{"formula": "TiPdNiGa", "sg": "F4̄3m", "xc": "SevenNet-0 (machine-learned potential)", "remark": "without LO-TO splitting", "highest-frequency Γ mode without LO–TO splitting [cm^-1]": 171}
{"formula": "ordered In₀.₂Ga₀.₆Al₀.₂P", "sg": "Cm", "xc": "PET-OMat-S (machine-learned potential)", "remark": "without LO-TO splitting", "highest-frequency Γ mode without LO–TO splitting [cm^-1]": 424}
{"formula": "NbMoRuC", "sg": "P6̄m2", "xc": "DFT (PBEsol)", "remark": "without LO-TO splitting", "highest-frequency Γ mode without LO–TO splitting [cm^-1]": 670}
{"formula": "Mn₃FeNi₂", "sg": "P4/mmm", "xc": "DFT (PBEsol)", "remark": "without LO-TO splitting", "highest-frequency Γ mode without LO–TO splitting [cm^-1]": 290}
{"formula": "MoNiCu", "sg": "P-6m2", "xc": "EAM (force field)", "remark": "without LO-TO splitting", "highest-frequency Γ mode without LO–TO splitting [cm^-1]": 246}
{"formula": "La₃IrNi₂Sn₃", "sg": "P6̄2m", "xc": "DFT (PBEsol)", "remark": "without LO-TO splitting", "highest-frequency Γ mode without LO–TO splitting [cm^-1]": 183}
{"formula": "TiV2", "sg": "I4/mmm", "xc": "PET-MAD-S 1.6 (machine-learned potential)", "remark": "without LO-TO splitting", "highest-frequency Γ mode without LO–TO splitting [cm^-1]": 236}
{"formula": "Ca₆S₅", "sg": "C2/m", "xc": "PET-MAD-S 1.6+D3(BJ) (machine-learned potential)", "remark": "without LO-TO splitting", "highest-frequency Γ mode without LO–TO splitting [cm^-1]": 266}
{"formula": "Cu₂CdSiS₃Se", "sg": "Cm", "xc": "PET-OMat-S (machine-learned potential)", "remark": "without LO-TO splitting", "highest-frequency Γ mode without LO–TO splitting [cm^-1]": 474}
{"formula": "ordered Sn₀.₈Ge₀.₂S₀.₂Se₁.₈", "sg": "Cm", "xc": "PET-MAD-S 1.6+D3(BJ) (machine-learned potential)", "remark": "without LO-TO splitting", "highest-frequency Γ mode without LO–TO splitting [cm^-1]": 299}
{"formula": "Cs₂TlSb", "sg": "Imm2", "xc": "PET-MAD-S 1.6 (machine-learned potential)", "remark": "without LO-TO splitting", "highest-frequency Γ mode without LO–TO splitting [cm^-1]": 120}
{"formula": "CuCdGaS₃", "sg": "Cm", "xc": "DFT (PBEsol)", "remark": "without LO-TO splitting", "highest-frequency Γ mode without LO–TO splitting [cm^-1]": 366}
{"formula": "CaInAs", "sg": "P4/nmm", "xc": "PET-OMAD-S (machine-learned potential)", "remark": "without LO-TO splitting", "highest-frequency Γ mode without LO–TO splitting [cm^-1]": 218}
{"formula": "Ni₃AgAl₄", "sg": "P4/mmm", "xc": "DFT (PBEsol)", "remark": "without LO-TO splitting", "highest-frequency Γ mode without LO–TO splitting [cm^-1]": 369}
{"formula": "Cr₈Ru₅", "sg": "R3̄m", "xc": "SevenNet-l3i5 (machine-learned potential)", "remark": "without LO-TO splitting", "highest-frequency Γ mode without LO–TO splitting [cm^-1]": 319}
{"formula": "ordered CdS₀.₄Se₀.₄Te₀.₂", "sg": "Cm", "xc": "PET-OMAD-S (machine-learned potential)", "remark": "without LO-TO splitting", "highest-frequency Γ mode without LO–TO splitting [cm^-1]": 272}
{"formula": "Rh₂NiZn₃", "sg": "P3̄m1", "xc": "MACE-MPA-0 (machine-learned potential)", "remark": "without LO-TO splitting", "highest-frequency Γ mode without LO–TO splitting [cm^-1]": 220}
{"formula": "ScSiSe3", "sg": "R-3", "xc": "rVV10", "remark": "without LO-TO splitting", "highest-frequency Γ mode without LO–TO splitting [cm^-1]": 538}
{"formula": "MgTiZn", "sg": "P4/nmm", "xc": "DFT (PBEsol)", "remark": "without LO-TO splitting", "highest-frequency Γ mode without LO–TO splitting [cm^-1]": 270}
{"formula": "MgAuSb", "sg": "F4̄3m", "xc": "DFT (PBEsol)", "remark": "without LO-TO splitting", "highest-frequency Γ mode without LO–TO splitting [cm^-1]": 197}
{"formula": "BaCuZn₂", "sg": "R3̄m", "xc": "DFT (PBEsol)", "remark": "without LO-TO splitting", "highest-frequency Γ mode without LO–TO splitting [cm^-1]": 200}
{"formula": "V6WO12", "sg": "R-3", "xc": "DFT (PBEsol)", "remark": "without LO-TO splitting", "highest-frequency Γ mode without LO–TO splitting [cm^-1]": 675}
{"formula": "V₂IrC", "sg": "R3m", "xc": "SevenNet-0 (machine-learned potential)", "remark": "without LO-TO splitting", "highest-frequency Γ mode without LO–TO splitting [cm^-1]": 570}
{"formula": "ordered In₀.₈Ga₀.₂Te₀.₈Se₀.₂", "sg": "Imm2", "xc": "DFT (r2SCAN)", "remark": "without LO-TO splitting", "highest-frequency Γ mode without LO–TO splitting [cm^-1]": 128}